First-principles data

Task: estimate the DFT-PBE result for rhombohedral Ru3NiSi4 [R3].
Answer: enthalpy of formation -0.57 eV per atom

Task: estimate the DFT-r2SCAN result for cubic CoCdCr4O8 [F-43m] (remark: not the ground state).
Answer: enthalpy of formation -2.10 eV per atom

Q: What does SCAN give for trigonal HfZrTiS6 [P3m1] (remark: doubtful: it includes the strain energy of another functional's geometry)?
A: The enthalpy of formation is -1.34 eV per atom.

Q: What does PBE+D3(BJ) give for monoclinic AlB5N4P2 [Cm]?
A: The enthalpy of formation is -0.44 eV per atom.

Task: estimate the SevenNet-0 (machine-learned potential) result for monoclinic ordered Si2.5Ge0.5P4 [Pm].
Answer: enthalpy of formation -0.02 eV per atom

Task: estimate the DFT-PBE result for orthorhombic TaVO4 [Cmmm].
Answer: enthalpy of formation -2.58 eV per atom

Q: What does DFT (LDA) give for monoclinic In2As3Al3N8 [Pm] (remark: doubtful: it includes the strain energy of another functional's geometry)?
A: The enthalpy of formation is -0.38 eV per atom.

Task: estimate the WC result for SnSi3O8 [C2] (remark: doubtful: it includes the strain energy of another functional's geometry).
Answer: enthalpy of formation -2.45 eV per atom

Q: What does DFT-PBEsol give for rhombohedral CdBeSSe [R3m]?
A: The enthalpy of formation is -0.60 eV per atom.

Q: What does WC give for Pb2TiTaO6 [P4/mmm]?
A: The enthalpy of formation is -2.39 eV per atom.

Task: estimate the rev-vdW-DF2 result for hexagonal ZrTiInC [P-6m2] (remark: doubtful: it includes the strain energy of another functional's geometry).
Answer: enthalpy of formation -0.73 eV per atom

Q: What does MACE-MPA-0 (machine-learned potential) give for NiMnSb [I-4m2] (remark: not the ground state)?
A: The enthalpy of formation is -0.23 eV per atom.

Q: What does optB86b-vdW give for monoclinic SbNiS3 [C2/m] (remark: doubtful: it includes the strain energy of another functional's geometry)?
A: The enthalpy of formation is -0.24 eV per atom.

Task: estimate the PBE+D3(BJ) result for TiPt3Se4Te4 [P3m1].
Answer: enthalpy of formation -0.45 eV per atom

Q: What does DFT-PBE give for trigonal ordered ReS1.5Te0.5 [P3m1] (remark: doubtful: it includes the strain energy of another functional's geometry)?
A: The enthalpy of formation is -0.14 eV per atom.

Q: What does DFT (LDA) give for orthorhombic HfSn2GeO8 [Pmmm] (remark: doubtful: it includes the strain energy of another functional's geometry)?
A: The enthalpy of formation is -2.42 eV per atom.

Q: What does PBE+U give for orthorhombic K2Mn2F7 [Imma]?
A: The enthalpy of formation is -3.00 eV per atom.

Task: estimate the DFT-PBEsol result for tetragonal ordered Sr0.5Ca0.5O [P4/mmm].
Answer: enthalpy of formation -2.90 eV per atom

Task: estimate the LAK result for Ca3SiSe [P3m1] (remark: doubtful: it includes the strain energy of another functional's geometry).
Answer: enthalpy of formation -0.88 eV per atom

Task: estimate the DFT-PBE result for Sr3Co8Tl2Sn [Pnnm].
Answer: enthalpy of formation 0.15 eV per atom

Q: What does DFT (LDA) give for monoclinic Bi4SbO4I [C2/m]?
A: The enthalpy of formation is -0.90 eV per atom.

Task: estimate the DFT-r2SCAN result for rhombohedral NaBiO3 [R3c] (started as Cc).
Answer: enthalpy of formation -1.23 eV per atom

Q: What does PET-OMat-S (machine-learned potential) give for trigonal Ge2Sb2S5 [P-3m1] (remark: doubtful: it includes the strain energy of another functional's geometry)?
A: The enthalpy of formation is -0.21 eV per atom.

Q: What does WC give for rhombohedral Sn4C3Ge [R3m] (remark: doubtful: it includes the strain energy of another functional's geometry)?
A: The enthalpy of formation is 0.79 eV per atom.